{"compound": "Nb5Mo", "space_group": "P4/mmm", "system": "substitutional Mn on the Nb site (site 1 of 3), substituted fraction x = 1/20", "method": "OFR2", "remark": "doubtful: it includes the strain energy of another functional's geometry", "ΔE_sub [eV]": 0.04}